Computed values

Within DFT-r2SCAN, the calcium lead sulfide CaPb$_2$S$_3$ (Immm, #71) is found to have an E$_g$ (r2SCAN, no SOC) of 1.51 eV. tetragonal C4H6AgN3 (I-42d) was studied in DFT-r2SCAN, where its E$_g$ (r2SCAN, no SOC) equals 3.19 eV. Experimentally, AgPbSbS3 (P21/c) has a band gap of 1.5 eV (freieslebenite). Within DFT-r2SCAN, AgPbSbS$_3$ (P2$_1$/c, #14) is found to have an E$_g$ (r2SCAN, no SOC) of 1.46 eV. Within DFT-r2SCAN, Tl$_2$B$_2$Se$_7$ (C2/c, #15) is found to have an E$_g$ (r2SCAN, no SOC) of 1.51 eV. BaAg$_2$SiTeSe$_3$ (P1, #1) was studied in DFT-r2SCAN, where its E$_g$ (r2SCAN, no SOC) equals 0.73 eV. TlIn2PaBr8 (P2/m) was studied in DFT-r2SCAN, where its E$_g$ (r2SCAN, no SOC) equals 0.60 eV. BiAlGeO$_5$ (C2/c, #15) was studied in DFT-r2SCAN, where its E$_g$ (r2SCAN, no SOC) equals 2.96 eV. the francium platinum hydride Fr$_2$PtH$_6$ (Fm-3m, #225) was studied in DFT-r2SCAN, where its E$_g$ (r2SCAN, no SOC) equals 4.24 eV.